Calculated properties

1. MnHf3Ti7WO24 (P1): r²SCAN (remark: the magnetic order is undecided) magnetic moment per atom 0.14 μB per atom
2. rhombohedral Ru3Ir2ZnSi4 (R-3m): r²SCAN magnetic moment per atom 0.00 μB per atom
3. TiSn4Ge3O12 (I-42d): r²SCAN magnetic moment per atom 0.00 μB per atom
4. orthorhombic CoRuAs2 (Pmn21): r²SCAN (remark: the magnetic order is undecided) magnetic moment per atom 0.00 μB per atom
5. orthorhombic aluminum oxyhydroxide (AlO(OH)) (Cmc21): r²SCAN+rVV10 magnetic moment per atom 0.00 μB per atom
6. SrSn2N2 (R-3m): r²SCAN+rVV10 magnetic moment per atom 0.00 μB per atom
7. γ-indium(III) selenide: r²SCAN+rVV10 magnetic moment per atom 0.00 μB per atom
8. Ba2Cu3CoS4 (C222): GGA-PBEsol magnetic moment per atom 0.20 μB per atom
9. monoclinic copper chromium selenophosphate (CuCrP2Se6) (C2): r²SCAN+rVV10 (remark: the magnetic order is undecided) magnetic moment per atom 0.30 μB per atom
10. cubic Ba4Te3 (Pm-3m): r²SCAN+rVV10 magnetic moment per atom 0.00 μB per atom
11. rhombohedral La3AsTe3 (R3c): r²SCAN+rVV10 magnetic moment per atom 0.00 μB per atom
12. cubic Co21Ge2C6 (Fm-3m): GGA-PBEsol magnetic moment per atom 0.56 μB per atom